DFT results

monoclinic C<sub>6</sub>H<sub>9</sub>N<sub>3</sub>Te<sub>2</sub> [P2<sub>1</sub>, #4] by DFT-LDA (remark: doubtful: it includes the strain energy of another functional's geometry) => E<sub>form</sub> -0.06 eV per atom
ScNiCuAl [P-3m1] by r²SCAN => E<sub>form</sub> -0.52 eV per atom
As2Se5 [C2/m] by RPA@r²SCAN (remark: doubtful: it includes the strain energy of another functional's geometry) => E<sub>form</sub> -0.02 eV per atom
tetragonal Mg<sub>4</sub>GeTeSe<sub>4</sub> [I4/m, #87] by HSE (remark: doubtful: it includes the strain energy of another functional's geometry) => E<sub>form</sub> -1.05 eV per atom
tetragonal BeFe<sub>2</sub>Si [P4/mmm, #123] by HSE (remark: doubtful: it relaxed to a cell whose proportions differ from the given one's by over 8%) => E<sub>form</sub> 0.03 eV per atom
NbW2B6 [R-3m] by rMS-RPBEl => E<sub>form</sub> -0.29 eV per atom
trigonal TiRuPd<sub>2</sub>Si<sub>5</sub> [P3m1, #156] by PET-OMat-S (machine-learned potential) => E<sub>form</sub> -0.36 eV per atom
Ga4Al3N3Sb4 [R3m] by r²SCAN => E<sub>form</sub> 0.02 eV per atom
tetragonal PdTa<sub>2</sub>O<sub>6</sub> [P-42<sub>1</sub>m, #113] by SevenNet-0 (machine-learned potential) => E<sub>form</sub> -2.25 eV per atom
trigonal Ni<sub>3</sub>AgCu<sub>2</sub> [P3m1, #156] by MACE-MPA-0 (machine-learned potential) => E<sub>form</sub> 0.14 eV per atom
tetragonal Pt<sub>5</sub>CuZn<sub>4</sub> [P4/mmm, #123] by DFT-LDA (remark: doubtful: it includes the strain energy of another functional's geometry) => E<sub>form</sub> -0.50 eV per atom
SnZrS2Se2 [C2/m] by BEEF-vdW => E<sub>form</sub> -0.85 eV per atom
orthorhombic Pt<sub>6</sub>InGe [Fmmm, #69] by GGA-PBEsol => E<sub>form</sub> -0.18 eV per atom
NaIn2GaI4 [P2/m] by GAM => E<sub>form</sub> -0.78 eV per atom
monoclinic Li<sub>2</sub>TaO<sub>3</sub> [C2/m, #12], ordered variant in C2/m by r²SCAN => E<sub>form</sub> -2.61 eV per atom
V4Mn [R-3m] by RPA@r²SCAN => E<sub>form</sub> -0.13 eV per atom
monoclinic ordered Ga<sub>0.5</sub>In<sub>0.5</sub>P<sub>0.75</sub>As<sub>0.25</sub> [Cc, #9] by optB88-vdW (remark: doubtful: it includes the strain energy of another functional's geometry) => E<sub>form</sub> -0.26 eV per atom
tetragonal Bi<sub>3</sub>Se<sub>3</sub>O<sub>2</sub> [I4/mmm, #139] by r²SCAN+D3(BJ) => E<sub>form</sub> -0.80 eV per atom
rhombohedral LaCuF<sub>6</sub> [R-3m, #166] by GGA-PBEsol => E<sub>form</sub> -2.71 eV per atom
tetragonal Ba<sub>4</sub>SbTe<sub>2</sub>Cl [I4/mmm, #139] by vdW-DF-cx => E<sub>form</sub> -1.89 eV per atom
orthorhombic Tl<sub>2</sub>PdSe<sub>2</sub> [Immm, #71] by GGA-PBEsol => E<sub>form</sub> -0.33 eV per atom
tetragonal Sc<sub>5</sub>Al<sub>3</sub> [P4/mmm, #123] by r²SCAN (remark: doubtful: it includes the strain energy of another functional's geometry) => E<sub>form</sub> -0.37 eV per atom
NbW2Re4 [I4mm] by PET-MAD-S 1.6 (machine-learned potential) => E<sub>form</sub> 0.05 eV per atom
tetragonal Sr<sub>3</sub>HfTiO<sub>7</sub> [I4mm, #107] by MACE-MPA-0+D3(BJ) (machine-learned potential) => E<sub>form</sub> -3.41 eV per atom
orthorhombic Hf<sub>2</sub>VSi<sub>2</sub>Ge [Cmmm, #65] by GGA-PBEsol => E<sub>form</sub> -0.41 eV per atom
cubic LiVPtZn [F-43m, #216] by PET-OMat-S+D3(BJ) (machine-learned potential) => E<sub>form</sub> -0.41 eV per atom
tetragonal SrCoHgGa<sub>2</sub> [P4/mmm, #123] by TM => E<sub>form</sub> -0.26 eV per atom
cubic Fe<sub>2</sub>Al<sub>3</sub>Si [Fd-3m, #227] by BEEF-vdW => E<sub>form</sub> -0.38 eV per atom
LuV2 [P6/mmm] by MACE-MPA-0 (machine-learned potential) (remark: doubtful: it relaxed to a cell whose proportions differ from the given one's by over 8%) => E<sub>form</sub> 0.41 eV per atom
orthorhombic Na<sub>4</sub>Al<sub>3</sub>Ge [Pmm2, #25] by MS0 (remark: doubtful: it includes the strain energy of another functional's geometry) => E<sub>form</sub> 0.07 eV per atom
monoclinic Al<sub>3</sub>BN<sub>2</sub>Sb<sub>2</sub> [Pm, #6] by rVV10 => E<sub>form</sub> -0.30 eV per atom
orthorhombic Al<sub>3</sub>N<sub>2</sub>Sb [Immm, #71] by SCAN (remark: doubtful: it includes the strain energy of another functional's geometry) => E<sub>form</sub> -0.34 eV per atom